AM05 predicts that a neutral Zr vacancy in CrTi2ZrN4 in I4/mmm (32-atom cell) has a density of states within about 0.4 eV of the Fermi level of 0.389 states/eV per atom, a spin polarisation near the Fermi level of 9.73 % and a largest spin moment on one atom of 2.581 μB.
DFT (PBEsol) predicts that the (001) face of Y2HfP3 in I4/mmm, #139 (16.3 Å thick) has a work function of 3.2 eV.
hybrid DFT (HSE06) gives the (11-20) face of BaCaZn2Sn2 in P-3m1, #164 (7.0 Å thick) (remark: doubtful) a calculated smallest direct gap of 0.261 eV.
DFT (r2SCAN) predicts that Fr2Ni3S4 in Fmmm, #69 (remark: doubtful) has an electron effective mass of 1.01 m_e.
hybrid DFT (HSE06) predicts that LaPt2SnP in P4/nmm, #129 has a density of states within about 0.2 eV of the Fermi level of 0.436 states/eV per atom.
AM05 gives Cu replacing Mg in Mg2YPt9 in P4/mmm, #123 (1 in every 4 substituted) a density of states within about 0.4 eV of the Fermi level of 0.811 states/eV per atom.
DFT (r2SCAN) predicts that Ti12Cu3Ni in I4/mmm, #139 has a formation energy of -0.1 eV/atom.
hybrid DFT (HSE06) predicts that the (100) face of VCr7 in I4/mmm, #139 (6.0 Å thick) has a calculated band gap of 0.0 eV.
r2SCAN-L predicts that BeCd3Te4 in P-43m has a formation energy of -0.5 eV/atom.
r2SCAN+D3(BJ) gives Br replacing S (site 2 of 3) in PdNb2S6 in C2/m, #12 (1 in every 18 substituted) a substitution energy of 0.2 eV.
DFT (r2SCAN) predicts that TiCrP8 in C2, #5 (remark: doubtful) has a volume of 16 Å³/atom.
r2SCAN+D3(BJ) gives the (110) surface of TiMoSn in I4/mmm (6.7 Å film) a work function of 4.5 eV.